Q: What does revTPSS give for Hf2La2O5Se2 [I4/mmm]?
A: The effective mass of electrons is 0.55 mₑ.

Q: What does LDA give for O3PbZn2 [Immm]?
A: The mean atomic volume is 12.1 Å³ per atom.

Task: estimate the r2SCAN result for CoNi2PtSi5 [Imm2] ((001) in-plane biaxial strain of +3%).
Answer: mean atomic volume 13.5 Å³ per atom

Q: What does PBEsol give for CuAlSe2 [Pmn21]?
A: The ΔE_f is -0.53 eV atom⁻¹.

Q: What does HSE06 give for Ir2AuCu21 [P2/m]?
A: The ΔE_f is 0.05 eV atom⁻¹.

Q: What does vdW-DF-cx give for Ti3Se5Te [R3]?
A: The electronic density of states near the Fermi level (within about 0.2 eV) is 0.345 states/eV per atom.

Q: What does HSE12 give for HgPb3S6Sn2 [C2/m] (at the lattice parameters of Pb3Sn2HgSe6)?
A: The calculated band gap E_g is 1.27 eV.

Task: estimate the r2SCAN result for CmO2 [Fm-3m].
Answer: magnetic moment per atom 2.00 μB per atom

Task: estimate the r2SCAN result for BiNbO4 [I41/amd].
Answer: bulk modulus K 125 GPa

Q: What does HSE06 give for Al2Te3 (dialuminum tritelluride) [I4_1md]?
A: The calculated lowest direct bandgap is 2.629 eV and the direction-averaged hole mass m_h (harmonic mean) is 0.389 mₑ.
Experiment gives Al2Te3 (hexagonal, P63mc) a band gap of 2.3 eV.

Q: What does rVV10 give for C2H6Zn [P2_1/c] (pressurized to 2 GPa)?
A: The lowest zone-centre optic mode frequency (negative when imaginary) is 66.97 1/cm.

Q: What does LDA give for MgHg3Se2Te2 [Cmm2]?
A: The ΔE_f is -0.38 eV atom⁻¹.